We ran the study of a defect in DD-RSH-CAM (with r2SCAN's lattice and size correction) on interstitial H in Li7MgCd4GaGe3O16 (P1) and found that its DD-RSH-CAM donor ionization energy of interstitial hydrogen (level below E$_{C}$) is 0.58 eV, its defect acceptor level above the VBM (DD-RSH-CAM) is 4.89 eV, its min(E$_{T}$ − E$_{V}$, E$_{C}$ − E$_{T}$) for the deepest defect level in DD-RSH-CAM is 0.58 eV and its E$_{f}$(H_i⁺) at the VBM (DD-RSH-CAM, relative to H$_{2}$ gas) is -2.95 eV.
When the H interstitial in orthorhombic BiIn$_{2}$O$_{2}$F$_{5}$ (Pnma, #62) is calculated with a hydrogen-like model (on r2SCAN+rVV10's band mass) (remark: a hydrogen-like estimate), the DD-RSH-CAM donor ionization energy of interstitial hydrogen (level below E$_{C}$) is 0.02 eV and the min(E$_{T}$ − E$_{V}$, E$_{C}$ − E$_{T}$) for the deepest defect level in DD-RSH-CAM is 0.02 eV.
We ran the study of a defect in DD-RSH-CAM (with r2SCAN+rVV10's lattice and size correction) on the H interstitial in tetragonal Sn$_{3}$O$_{4}$F$_{4}$ (P$\bar{4}$m2, #115) and found that its DD-RSH-CAM donor ionization energy of interstitial hydrogen (level below E$_{C}$) is 0.21 eV, its min(E$_{T}$ − E$_{V}$, E$_{C}$ − E$_{T}$) for the deepest defect level in DD-RSH-CAM is 0.21 eV and its E$_{f}$(H_i⁺) at the VBM (DD-RSH-CAM, relative to H$_{2}$ gas) is -4.31 eV.
We ran the study of a defect in DD-RSH-CAM (with r2SCAN+rVV10's lattice and size correction) on interstitial H in LiMg3InO5 (Cm) and found that its DD-RSH-CAM donor ionization energy of interstitial hydrogen (level below E$_{C}$) is 0.73 eV, its defect acceptor level above the VBM (DD-RSH-CAM) is 5.99 eV, its min(E$_{T}$ − E$_{V}$, E$_{C}$ − E$_{T}$) for the deepest defect level in DD-RSH-CAM is 0.73 eV and its E$_{f}$(H_i⁺) at the VBM (DD-RSH-CAM, relative to H$_{2}$ gas) is -2.98 eV.
When the H interstitial in tetragonal K$_{2}$PbTi$_{2}$O$_{6}$ (I4/mmm, #139) is calculated with the study of a defect in DD-RSH-CAM (on r2SCAN+rVV10's structures), the DD-RSH-CAM donor ionization energy of interstitial hydrogen (level below E$_{C}$) is 1.26 eV, the defect acceptor level above the VBM (DD-RSH-CAM) is 2.66 eV and the min(E$_{T}$ − E$_{V}$, E$_{C}$ − E$_{T}$) for the deepest defect level in DD-RSH-CAM is 1.26 eV.
We ran the study of a defect in DD-RSH-CAM (on r2SCAN+rVV10's structures) on the H interstitial in orthorhombic potassium cadmium fluoride (Pnma, #62) and found that its DD-RSH-CAM donor ionization energy of interstitial hydrogen (level below E$_{C}$) is 1.87 eV, its defect acceptor level above the VBM (DD-RSH-CAM) is 8.01 eV and its min(E$_{T}$ − E$_{V}$, E$_{C}$ − E$_{T}$) for the deepest defect level in DD-RSH-CAM is 1.87 eV.
When the H interstitial in orthorhombic MgInO(PO$_{4}$) (Pnma, #62) is calculated with the study of a defect in DD-RSH-CAM (with r2SCAN+rVV10's lattice and size correction), the DD-RSH-CAM donor ionization energy of interstitial hydrogen (level below E$_{C}$) is 1.10 eV, the defect acceptor level above the VBM (DD-RSH-CAM) is 6.50 eV, the min(E$_{T}$ − E$_{V}$, E$_{C}$ − E$_{T}$) for the deepest defect level in DD-RSH-CAM is 1.10 eV and the E$_{f}$(H_i⁺) at the VBM (DD-RSH-CAM, relative to H$_{2}$ gas) is -4.14 eV.
We ran the study of a defect in DD-RSH-CAM (with r2SCAN+rVV10's lattice and size correction) on the H interstitial in tetragonal Mg$_{2}$Cd$_{3}$SiO$_{4}$(PO$_{4}$)$_{2}$ (I4$_{1}$/acd, #142) and found that its DD-RSH-CAM donor ionization energy of interstitial hydrogen (level below E$_{C}$) is 1.21 eV, its defect acceptor level above the VBM (DD-RSH-CAM) is 5.13 eV, its min(E$_{T}$ − E$_{V}$, E$_{C}$ − E$_{T}$) for the deepest defect level in DD-RSH-CAM is 1.21 eV and its E$_{f}$(H_i⁺) at the VBM (DD-RSH-CAM, relative to H$_{2}$ gas) is -3.36 eV.
When the H interstitial in trirutile magnesium antimonate is calculated with a hydrogen-like model (on r2SCAN+rVV10's band mass) (remark: a hydrogen-like estimate), the DD-RSH-CAM donor ionization energy of interstitial hydrogen (level below E$_{C}$) is 0.04 eV and the min(E$_{T}$ − E$_{V}$, E$_{C}$ − E$_{T}$) for the deepest defect level in DD-RSH-CAM is 0.04 eV.
When the H interstitial in orthorhombic AsON (Pmn2$_{1}$, #31) is calculated with a hydrogen-like model (on r2SCAN+rVV10's band mass) (remark: a hydrogen-like estimate), the DD-RSH-CAM donor ionization energy of interstitial hydrogen (level below E$_{C}$) is 0.02 eV and the min(E$_{T}$ − E$_{V}$, E$_{C}$ − E$_{T}$) for the deepest defect level in DD-RSH-CAM is 0.02 eV.
When the H interstitial in orthorhombic Li$_{3}$Cd$_{2}$SbO$_{6}$ (Fddd, #70) is calculated with a hydrogen-like model (on r2SCAN's band mass) (remark: a hydrogen-like estimate), the DD-RSH-CAM donor ionization energy of interstitial hydrogen (level below E$_{C}$) is 0.01 eV and the min(E$_{T}$ − E$_{V}$, E$_{C}$ − E$_{T}$) for the deepest defect level in DD-RSH-CAM is 0.01 eV.